Relaxed structures from a DFT study of a free-standing (100) film of 6 cation layers cut from θ (C2/m) Al2O3; indexed on a 11.8 × 2.9 × 5.6 Å cell, 2×1 cell, with 1 × (3 O replaced by 2 N) on each face per 33 Å² cell

They can include metastable forms, forms that only their symmetry keeps from distorting, and reference structures, such as a clean host or a free molecule. Many lattices were held, and may come from another functional. Learned potentials proposed many of the starting structures, and made any amorphous part.

A film (24 Al, 4 N and 30 O atoms), relaxed in r2SCAN+rVV10:
58
Lattice="5.8074 0 0 0 5.6099 0 0 0 30.1" pbc="T T F"
O 0.011 0.868 6.994
N 4.343 3.609 7.215
O 1.441 3.59 7.345
Al 5.771 2.603 7.531
Al 2.929 2.596 7.666
Al 4.456 5.377 7.686
N 2.879 0.708 7.772
Al 1.303 5.412 7.775
O 0.024 5.306 9.126
O 0.015 2.467 9.422
O 2.882 2.765 9.488
Al 4.361 2.669 10.348
Al 1.44 2.66 10.399
Al 0.002 5.395 10.928
O 1.468 4.241 11.18
O 4.342 4.243 11.153
O 1.497 1.101 11.298
O 4.313 1.111 11.279
Al 2.907 5.37 11.323
O 0.004 2.51 13.141
O 2.911 5.548 13.145
O 5.805 5.592 13.055
Al 1.425 1.3 13.24
Al 4.386 1.305 13.232
O 2.905 2.468 13.217
Al 0.001 4.062 13.971
Al 2.907 4.004 14.066
O 1.43 4.073 14.997
O 4.383 4.07 14.999
O 1.43 1.197 15.103
O 4.383 1.201 15.1
Al 2.907 1.266 16.033
Al 0.001 1.209 16.128
O 2.905 2.802 16.882
Al 1.425 3.971 16.86
Al 4.386 3.966 16.867
O 0.004 2.761 16.958
O 2.911 5.332 16.955
O 5.805 5.289 17.044
O 1.497 4.169 18.802
O 4.313 4.158 18.82
Al 2.907 5.51 18.777
O 1.467 1.028 18.92
O 4.342 1.027 18.947
Al 0.002 5.484 19.173
Al 1.44 2.609 19.702
Al 4.361 2.6 19.751
O 2.882 2.504 20.612
O 0.014 2.801 20.678
O 0.023 5.572 20.974
N 2.877 4.559 22.329
Al 1.302 5.466 22.325
Al 2.928 2.671 22.434
Al 4.454 5.5 22.415
Al 5.77 2.665 22.569
O 1.44 1.678 22.755
N 4.342 1.658 22.885
O 0.009 4.4 23.106
